Calculated properties

[rev-vdW-DF2] substitutional defect Ti_Mo in an unsupported 2H-MoS2 sheet one monolayer thick (remark: a lower bound, as the guest's own compounds aren't counted; not checked against measurements): formation energy when neutral (Mo-rich, with Ti from hcp Ti) = -0.04 eV, formation energy when neutral (S-rich, with Ti from hcp Ti) = -2.71 eV